| compound | space group | system | functional | remark | formation energy [eV per atom] |
|---|---|---|---|---|---|
| monoclinic PtTa$_{2}$S$_{6}$ | C2/m | nanosheet, number of layers: 1 | rVV10 | - | -0.87 |
| hexagonal Hf$_{2}$CBi | P6$_{3}$/mmc | - | SevenNet-0 (machine-learned potential) | - | -0.70 |
| orthorhombic AgSn$_{2}$Bi | Cmcm | - | PET-OMat-S (machine-learned potential) | - | 0.05 |
| rhombohedral Ca$_{4}$Pt$_{2}$Pd | R$\bar{3}$m | - | SevenNet-0 (machine-learned potential) | - | -0.80 |
| orthorhombic CdSnAsP | I2$_{1}$2$_{1}$2$_{1}$ | - | hybrid DFT (HSE06) | doubtful: it includes the strain energy of another functional's geometry | -0.15 |
| orthorhombic YAgZrS$_{4}$ | Imma | - | SCAN | - | -1.69 |
| tetragonal La$_{2}$Au$_{4}$CuGa$_{3}$ | P$\bar{4}$m2 | - | DFT (PBEsol) | - | -0.63 |
| CaAuInGa | Cmc21 | - | DFT (r2SCAN) | - | -0.62 |
| monoclinic SnSi$_{5}$Ge$_{8}$ | Cm | - | MACE-MPA-0 (machine-learned potential) | - | 0.04 |
| tetragonal CaCoNiGe$_{2}$ | I$\bar{4}$m2 | - | optB88-vdW | doubtful: it includes the strain energy of another functional's geometry | -0.50 |
| monoclinic RuNi$_{4}$Al$_{5}$ | C2/m | - | WC | doubtful: it includes the strain energy of another functional's geometry | -0.67 |
| monoclinic ordered SrPb$_{2}$I$_{2.5}$Br$_{3.5}$ | Pm | - | hybrid DFT (HSE06) | doubtful: it includes the strain energy of another functional's geometry | -1.35 |
| monoclinic In$_{2}$Ga$_{3}$BAs$_{6}$ | Pm | - | DFT-LDA | - | -0.11 |
| tetragonal V$_{3}$Ga$_{2}$ | P4/mbm | - | PET-OMat-S (machine-learned potential) | - | -0.11 |
| trigonal LiAg$_{5}$I$_{6}$ | P31m | - | DFT (PBEsol) | - | -0.52 |
| K4ZnP2 | R-3m | - | DFT (PBEsol) | - | -0.38 |
| orthorhombic WHg$_{2}$TlF$_{6}$ | Immm | - | OFR2 | doubtful: it includes the strain energy of another functional's geometry | -1.80 |
| monoclinic Fe$_{2}$AsPSe$_{2}$ | P2$_{1}$ | - | MACE-MPA-0 (machine-learned potential) | - | -0.34 |
| Sr5Ca3Ni4 | P1 | - | hybrid DFT (HSE06) | doubtful: it includes the strain energy of another functional's geometry | -0.02 |
| tetragonal Co$_{2}$Ni | I4$_{1}$/amd | - | DFT (PBEsol) | - | 0.00 |
| RuCo4Al4Si | Amm2 | - | DFT (r2SCAN) | doubtful: it includes the strain energy of another functional's geometry | -0.59 |
| TiRuBi2O8 | Amm2 | - | DFT (r2SCAN) | - | -1.67 |
| tetragonal HfAgGe$_{2}$ | P4/nmm | - | hybrid DFT (HSE06) | doubtful: it includes the strain energy of another functional's geometry | -0.31 |
| tetragonal La$_{2}$YSb$_{2}$ | P4/mbm | - | DFT (r2SCAN) | doubtful: it includes the strain energy of another functional's geometry | -1.22 |